Simulation summary

Compound; Symmetry; System; Functional; Remark; Formation energy per atom [eV atom⁻¹]; observed
Na4FeF7; F-43m; -; PBE+U; -; -2.79; -
Co8 Mo3 Ti1; P-4m2; -; PBEsol; -; -0.08; -
O6 Sn5 Zn1; P4mm; -; optB88-vdW; doubtful: it includes the strain energy of another functional's geometry; -1.48; -
Cu3 Ni1; P-6m2; -; optB88-vdW; doubtful: it includes the strain energy of another functional's geometry; 0.03; -
GeBi3SbS7; P3m1; -; rev-vdW-DF2; -; -0.43; -
K3 Nb1 O8; I-42m; -; r2SCAN; doubtful: it includes the strain energy of another functional's geometry; -1.51; -
O4 Si1 Sn1; C222_1; -; r2SCAN; doubtful: it includes the strain energy of another functional's geometry; -2.23; -
EuZnS2; R-3m; -; PBE; -; -1.22; -
C1 Ge1 Pb2; P3m1; -; MACE-MPA-0 (machine-learned potential); -; 0.94; -
Hg1 Pb1 Se1 Te1; Pmm2; -; r2SCAN; doubtful: it includes the strain energy of another functional's geometry; -0.24; -
titanium(IV) oxide; Pnma; -; MS2; doubtful: it includes the strain energy of another functional's geometry; -3.07; TiO2 (phase not stated): formation enthalpy = -224.6 kcal/mol
Ga2 Ge2 S5; P-3m1; -; LDA; doubtful: it includes the strain energy of another functional's geometry; -0.50; -
Co7 Rh1; C2/m; -; PBEsol; -; 0.05; -
Co2 Fe3 Ni3; P-4m2; -; PET-OMat-S (machine-learned potential); -; -0.03; -
WN; P63mc; -; PBE; doubtful: it includes the strain energy of another functional's geometry; -0.24; WN (phase not stated): formation enthalpy = -24 kJ/mol, or -0.124 eV/atom
As2 In7 P5; C2; C2 configuration, 43% heteroatomic pairs; SCAN; doubtful: it includes the strain energy of another functional's geometry; -0.33; -
C6 Ge1 Si7; R3m; -; rev-vdW-DF2; -; -0.11; -
C6 Nb5; P6_3/mcm; -; LDA; doubtful: it includes the strain energy of another functional's geometry; -0.10; -
S7 Se1 Sn4; Pm; -; SCAN; doubtful: it includes the strain energy of another functional's geometry; -0.45; -
Ge1 S2 Se2 Si1; C2; C2 configuration, 50% heteroatomic pairs; optB88-vdW; doubtful: it includes the strain energy of another functional's geometry; -0.42; -
Ge1 La1 Nb1 O8 Si1; I-4m2; -; r2SCAN; -; -2.73; -
Al2 Ga3 N6 Sb1; P3m1; -; r2SCAN; -; -0.64; -
BaHf2O5; C2/m; -; SevenNet-0+D3(BJ) (machine-learned potential); -; -3.48; -
BiCu2PS2; I4/mmm; -; rSCAN; doubtful: it includes the strain energy of another functional's geometry; -0.01; -